First-principles data

Within r2SCAN+rVV10, a gain peak (mostly the O-H stretch of weakly hydrogen-bonded OH bonded to Si) in the infrared difference spectrum (after less before, reacting groups only, field normal to the surface, 20 cm-1 line width) of the step O-HfBr3* + H → O-HfBr2* + HBr (earlier: HfBr4 binds at O-H and loses Br as HBr) on α-cristobalite SiO$_{2}$(101) with a single-silanol density of 4.9 nm⁻² (1.6 nm² surface cell) (remark: not checked against measurements; the product may have lower forms) is found to have an infrared intensity gained (per cell, as that of one line of the same height) of 130 km/mol.